Simulation summary

| Compound | Space group | Functional | Result |
|---|---|---|---|
| In₃K₂CsF₁₂ | R3̄m, rhombohedral | r2SCAN meta-GGA | electrons per atom (filled shells, In 5p) 0.5; band centre from the valence band top (filled shells, In 5p) -2.48 eV; electrons per atom (filled shells, F 2p) 5.7; band centre from the valence band top (filled shells, F 2p) -1.20 eV |
| Ti2MnPt2CuGa2 | P-4m2 | r2SCAN meta-GGA | electrons per atom (filled shells, Ti 3d) 2.9; band centre from the Fermi level (filled shells, Ti 3d) -2.53 eV; electrons per atom (filled shells, Mn 3d) 5.7; band centre from the Fermi level (filled shells, Mn 3d) -2.70 eV; electrons per atom (filled shells, Pt 5d) 8.9; band centre from the Fermi level (filled shells, Pt 5d) -4.54 eV |
| BiRhMg₂ | P4/mmm, tetragonal | r2SCAN meta-GGA | electrons per atom (filled shells, Rh 4d) 9.0; band centre from the Fermi level (filled shells, Rh 4d) -1.91 eV; electrons per atom (filled shells, Bi 6s) 1.9; band centre from the Fermi level (filled shells, Bi 6s) -11.05 eV; electrons per atom (filled shells, Bi 6p) 3.7; band centre from the Fermi level (filled shells, Bi 6p) -3.11 eV |
| K₂Mg(H₂P₂O₇)₂·2H₂O | P1̄, triclinic | r2SCAN meta-GGA | electrons per atom (filled shells, O 2p) 5.1; band centre from the valence band top (filled shells, O 2p) -2.71 eV |
| Ga₂InIr₂ | P4/mbm, tetragonal | r2SCAN meta-GGA | electrons per atom (filled shells, Ga 4s) 1.0; band centre from the Fermi level (filled shells, Ga 4s) -7.75 eV; electrons per atom (filled shells, Ga 4p) 2.1; band centre from the Fermi level (filled shells, Ga 4p) -4.77 eV |
| GaZn₂BaP | I4mm, tetragonal | r2SCAN meta-GGA | electrons per atom (filled shells, Ga 4p) 3.2; band centre from the Fermi level (filled shells, Ga 4p) -2.96 eV; electrons per atom (filled shells, P 3p) 4.5; band centre from the Fermi level (filled shells, P 3p) -3.36 eV |
| C₁₃H₉AlBCl₆N | P1̄, triclinic | r2SCAN+rVV10 | electrons per atom (filled shells, N 2p) 3.5; band centre from the valence band top (filled shells, N 2p) -6.78 eV; electrons per atom (filled shells, H 1s) 0.7; band centre from the valence band top (filled shells, H 1s) -5.78 eV; electrons per atom (filled shells, Al 3p) 0.8; band centre from the valence band top (filled shells, Al 3p) -3.12 eV |
| Rh₅Ti₄Mg | P4/mmm, tetragonal | r2SCAN meta-GGA | electrons per atom (filled shells, Ti 3d) 2.7; band centre from the Fermi level (filled shells, Ti 3d) -2.99 eV; electrons per atom (filled shells, Rh 4d) 8.4; band centre from the Fermi level (filled shells, Rh 4d) -3.51 eV |
| InAuRuLa₂ | P2₁/m, monoclinic | r2SCAN meta-GGA | electrons per atom (filled shells, Au 5d) 9.6; band centre from the Fermi level (filled shells, Au 5d) -4.77 eV; electrons per atom (filled shells, In 5s) 1.2; band centre from the Fermi level (filled shells, In 5s) -5.53 eV; electrons per atom (filled shells, In 5p) 2.1; band centre from the Fermi level (filled shells, In 5p) -2.52 eV |
| Al₂Ni₉As | P4/mmm, tetragonal | r2SCAN meta-GGA | electrons per atom (filled shells, As 4p) 3.7; band centre from the Fermi level (filled shells, As 4p) -5.80 eV |
| GaAu₆Si | P1̄, triclinic | r2SCAN meta-GGA | electrons per atom (filled shells, Si 3p) 2.8; band centre from the Fermi level (filled shells, Si 3p) -4.73 eV |
| AuKTe₃ | C2/c, monoclinic | r2SCAN+rVV10 | electrons per atom (filled shells, K 3p) 6.0; band centre from the valence band top (filled shells, K 3p) -14.16 eV; electrons per atom (filled shells, Au 5d) 9.7; band centre from the valence band top (filled shells, Au 5d) -3.89 eV; electrons per atom (filled shells, Te 5s) 1.9; band centre from the valence band top (filled shells, Te 5s) -11.06 eV |